Calculated properties

Within r2SCAN+rVV10, an atomically thin sheet of SnGeS₃ [P2₁/c] (layer count 1) is found to have a cleavage energy of 0.31 J/m2.
Cs₄Ca₂Cl₄I₃Br [Amm2] was studied in DFT-HSE06, where its volume equals 41.2 Å³/atom.
Within DFT-r2SCAN, Cl substituting for Te in Sn2STe [Pmc21] (1 in 8) is found to have a substitution energy of -0.30 eV.
Ti2MnIr2NiAl2 [P-4m2] was studied in optB88-vdW, where its density of states within about 0.4 eV of the Fermi level equals 0.476 states/eV per atom.
Neutral copper on the aluminum site (CuAl) (next to 10 Al and 2 Cu) in intermetallic CuAl₇ [Fm3̄m] (calculated in a cell of 64 atoms) was studied in DFT-PBEsol, where its density of states within about 0.4 eV of the Fermi level equals 0.388 states/eV per atom.
Within DFT-PBEsol, a neutral native carbon interstitial (Cᵢ) in hafnium tantalum carbide (HfTa₅C₆) [C2/m] (calculated in a cell of 36 atoms) is found to have a density of states within about 0.4 eV of the Fermi level of 0.275 states/eV per atom.
A neutral Ga vacancy (site 2 of 2) in Ga6AlAs7 [R3] (42-atom cell, from the pure elements) was studied in MACE-MPA-0 (machine-learned potential), where its formation energy equals 2.25 eV.
A (100) slab of tantalum aluminum oxide (Ta₂AlO₆) [P4₂/mnm] (4.6-Å-thick slab) was studied in DFT-r2SCAN, where its computed band gap equals 0.00 eV.
Within DFT-PBEsol, the (101̄0) intermetallic U₂Ni₃Al surface [P6₃/mmc] (8.9-Å-thick slab) is found to have a work function of 3.39 eV.
Within DFT-r2SCAN, HfNiGe [F-43m] is found to have a hole mass (harmonic mean over directions) of 0.480 m_e.
A substitutional gallium impurity at the silicon site (GaSi) in palladium silicide (Pd₄Si) [Fdd2] (1-in-6 replacement) was studied in optB88-vdW, where its density of states within about 0.4 eV of the Fermi level equals 0.519 states/eV per atom.
Within DFT-r2SCAN, a neutral cobalt vacancy (VCo) (site 2 of 2) in intermetallic Co₂Pt [Pnma] (calculated in a cell of 24 atoms) is found to have a mean outward shift of the defect site's first shell of neighbours of -0.012 Å and a largest shift of a host atom of 0.137 Å.
Within DFT-r2SCAN, a substitutional phosphorus impurity at the nitrogen site (PN) (site 1 of 4) in GeSiN₂O [Pc] (1-in-16 replacement) (remark: doubtful: the cell isn't fully relaxed) is found to have a computed widest gap near the Fermi level of 2.714 eV and a computed gap between filled and empty levels of 2.714 eV.
scandium bismuth sulfide (ScBi₃S₆) [R3̄] was studied in r2SCAN+D3(BJ), where its computed widest gap near the Fermi level equals 2.151 eV and its computed gap between filled and empty levels equals 2.151 eV.
A neutral nickel vacancy (VNi) in intermetallic Ir₂Ni [Pnma] (24-atom host supercell, Ir-rich regime) was studied in r2SCAN+SOC (remark: doubtful: it includes the strain energy of another functional's geometry), where its formation energy equals 1.75 eV.
A neutral Se interstitial in MnSe [I-4m2] (32-atom cell) was studied in DFT-HSE06, where its computed widest gap near the Fermi level equals 0.984 eV, its computed gap between filled and empty levels equals 0.000 eV, its net spin moment of the cell equals 0.000 μB and its largest spin moment on one atom equals 4.422 μB. Experimentally, undoped MnSe (NaCl type, Fm-3m) has a band gap of 2.5 eV.
Within PET-OMAD-S (machine-learned potential), rubidium strontium tin sulfide (Rb₂SrSn₂S₄) [C2/m] is found to have a formation energy of -1.11 eV/atom.
Within DFT-r2SCAN, a (100) slab of niobium nickel silicide (NbNi₂Si₂) [I4/mmm] (5.4-Å-thick slab) is found to have a surface energy of 2.48 J/m2.
A (001) slab of hafnium titanium vanadium nitride (HfTi₂V₂N₅) [I4/mmm] (10.6-Å-thick slab) was studied in DFT-PBEsol, where its density of states within about 0.2 eV of the Fermi level equals 0.637 states/eV per atom.
Within PBEsol+SOC, strontium lanthanum iron oxide (Sr₂LaFeO₆) [Fm3̄m] (remark: not the ground state) is found to have a net magnetic moment of 0.30 μB/atom.
A neutral sulfur vacancy (VS) in Hg₃ZnS₂Se₂ [Cmm2] (pure-element reservoirs, 32-atom supercell) was studied in DFT (LDA) (remark: doubtful: it includes the strain energy of another functional's geometry), where its formation energy equals 2.28 eV.
Within r2SCAN+rVV10, a neutral lead vacancy (VPb) (site 2 of 4) in Pb₈SSe₇ [Pmmm] (pure-element reservoirs, 32-atom supercell) (remark: doubtful) is found to have a formation energy of 2.35 eV.
the (001) SrH₄N₂ surface [I4₁/amd] (13.6-Å-thick slab) was studied in DFT-PBEsol, where its surface energy equals 0.37 J/m2.
intermetallic Fe₄Cu₂Al₃Ga₃ [I4/mmm] was studied in DFT-r2SCAN (remark: doubtful: it includes the strain energy of another functional's geometry), where its formation energy equals -0.05 eV/atom.
Within DFT-HSE06, a (0001) slab of intermetallic Ti₂W₃ (approximately 9 Å thick, {111} in cubic notation, with tantalum replacing the outermost titanium) is found to have a density of states within about 0.2 eV of the Fermi level of 0.510 states/eV per atom.
Ti2RhSi2 [P4/mbm] was studied in DFT-HSE06 (remark: doubtful: it includes the strain energy of another functional's geometry), where its formation energy equals -1.03 eV/atom.
Within vdW-DF-C09, K₄AuCuAsP [Cm] (remark: doubtful) is found to have a hole mass (harmonic mean over directions) of 2.045 m_e.
titanium manganese telluride (Ti₂Mn₃Te₄) [Cm] was studied in DFT-r2SCAN (remark: doubtful), where its density of states within about 0.4 eV of the Fermi level equals 0.448 states/eV per atom, its spin polarisation near the Fermi level equals -6.10 % and its largest spin moment on one atom equals 3.684 μB.
intermetallic MoPt [P4/mmm] was studied in r2SCAN+SOC, where its density of states within about 0.2 eV of the Fermi level equals 0.778 states/eV per atom and its mean Fermi velocity equals 4.580 10⁵ m/s.
Within DFT-r2SCAN, intermetallic V₃PdCu [I4mm] is found to have a formation energy of -0.12 eV/atom.
Within DFT-HSE06, Cr2Fe [Fmmm] is found to have a density of states within about 0.2 eV of the Fermi level of 0.449 states/eV per atom, a spin polarisation near the Fermi level of 16.15 % and a largest spin moment on one atom of 2.969 μB.
Within PBEsol+DMFT, LaRuNiAs2 [P4/nmm] is found to have a computed band gap of 0.00 eV.